r²SCAN run on Al2La3Ni4 in C2/m, monoclinic finished: ρλ product along the least favorable axis = 24.6 ×10⁻¹⁶ Ω m²